| Crystal | System | Functional | Remark | Result |
|---|---|---|---|---|
| amorphous Ga-Zn oxide (Ga:Zn = 1:1) | O atom (bonded to 1 Ga and 3 Zn; 3.28 Å from the defect) at an O vacancy holding one H (charge -1; as H on metal; the missing O was bonded to 1 Ga and 3 Zn; nearest metals Zn at 1.7 Å, Zn at 1.9 Å, Ga at 2.2 Å, Zn at 2.6 Å and Ga at 3.2 Å) | LAK on r²SCAN geometries | such values missed their lab check; a learned potential made the glass; metals trap two of the electrons; the sign means little, as η is near 1 | ¹⁷O quadrupolar coupling constant C_Q 1.67 MHz |
| a-InZnO (In:Zn = 2:1) | O atom (bonded to 1 In and 3 Zn; 3.44 Å from the defect) at interstitial H (charge -1; as H on metal; nearest metals Zn at 1.9 Å, In at 2.0 Å, Zn at 2.1 Å, Zn at 2.8 Å and In at 3.3 Å) | DFT (r2SCAN) | such values missed their lab check; a learned potential made the glass; usually not the lowest form at this charge | ¹⁷O quadrupolar coupling constant C_Q 2.55 MHz; EFG tensor asymmetry 0.33 |
| amorphous In-Ga oxide (In:Ga = 1:5) | O atom (bonded to 3 Ga; 3.76 Å from the defect) at interstitial H (charge +1; as a hydroxyl; nearest metals Ga at 2.5 Å, Ga at 2.6 Å, In at 2.7 Å, Ga at 3.2 Å and Ga at 3.4 Å) | LAK on r²SCAN geometries | such values missed their lab check; a learned potential made the glass; includes a lasting rearrangement of the glass | ¹⁷O quadrupolar coupling constant C_Q 4.71 MHz |
| a-InGaO (In:Ga = 2:1) | O atom (bonded to 1 In and 2 Ga; 3.88 Å from the defect) at interstitial H (charge -1; as a hydroxyl; nearest metals Ga at 2.3 Å, Ga at 2.4 Å, In at 2.6 Å, In at 2.8 Å and Ga at 3.0 Å) | LAK on r²SCAN geometries | such values missed their lab check; a learned potential made the glass; it may ionize in a larger cell; metals trap two of the electrons, and in HSE06 such forms are almost never as stable as charge +1; includes a lasting rearrangement of the glass | ¹⁷O quadrupolar coupling constant C_Q 4.41 MHz |
| amorphous phase of In-Ga-Zn-O with 1:4:1 cation stoichiometry | O atom (bonded to 2 Ga and 1 Zn; 3.20 Å from the defect) at an O vacancy holding one H (charge -1; as H on metal; the missing O was bonded to 1 In, 1 Ga and 1 Zn; nearest metals Ga at 1.7 Å, In at 2.0 Å, Zn at 2.2 Å, Ga at 3.2 Å and Ga at 3.7 Å) | LAK on r²SCAN geometries | such values missed their lab check; a learned potential made the glass; metals trap two of the electrons, and in HSE06 such forms are almost never as stable as charge +1 | ¹⁷O quadrupolar coupling constant C_Q 5.57 MHz |
| a-InGaO (In:Ga = 1:2) | O atom (of a hydroxyl; neighbours Ga at 1.87 Å (which has 4 O), Ga at 1.88 Å (4 O); H at 1.089 Å; 1.09 Å from the defect) at interstitial H (charge -1; as a hydroxyl; nearest metals Ga at 2.4 Å, Ga at 2.4 Å, Ga at 2.5 Å, Ga at 2.7 Å and In at 2.9 Å) | LAK on r²SCAN geometries | such values missed their lab check; a learned potential made the glass; metals trap two of the electrons, and in HSE06 such forms are almost never as stable as charge +1; includes a lasting rearrangement of the glass | ¹⁷O quadrupolar coupling constant C_Q 5.27 MHz; EFG tensor asymmetry 0.09 |
| a-InZnO (In:Zn = 5:1) | O atom (bonded to 3 In; 3.20 Å from the defect) at an O vacancy holding two H (charge 0; as two H on metals; the missing O was bonded to 3 In; nearest metals In at 2.0 Å, In at 2.3 Å, In at 2.5 Å, Zn at 2.9 Å and In at 3.4 Å) | DFT (r2SCAN) | such values missed their lab check; a learned potential made the glass | ¹⁷O quadrupolar coupling constant C_Q 4.96 MHz; EFG tensor asymmetry 0.48 |
| low-density a-InGaZnO4 (ρ = 5.53 g/cm³) | O atom (bonded to 1 Ga and 3 Zn; 3.34 Å from the defect) at an O vacancy with one H 3.2 Å away (charge -1; as H on metal; the missing O was bonded to 3 In and 1 Ga; the metals nearest to the vacant site are Zn at 1.4 Å, In at 1.8 Å, In at 2.3 Å, Ga at 3.0 Å and Ga at 3.5 Å) | DFT (r2SCAN) | such values missed their lab check; a learned potential made the glass; metals trap two of the electrons, and in HSE06 such forms are almost never as stable as charge +1; includes a lasting rearrangement of the glass | ¹⁷O quadrupolar coupling constant C_Q 2.86 MHz; EFG tensor asymmetry 0.57 |
| amorphous phase of In-Ga-Zn-O with 2:3:1 cation stoichiometry | O atom (bonded to 2 In and 1 Ga; 3.60 Å from the defect) at an O vacancy holding two H (charge +2; as one H on metal and a hydroxyl; the missing O was bonded to 1 In and 2 Ga; nearest metals Ga at 1.8 Å, In at 2.2 Å, Ga at 2.5 Å, Ga at 3.4 Å and Ga at 3.8 Å) | HSE06 on r²SCAN geometries | such values missed their lab check; a learned potential made the glass | ¹⁷O quadrupolar coupling constant C_Q 4.82 MHz |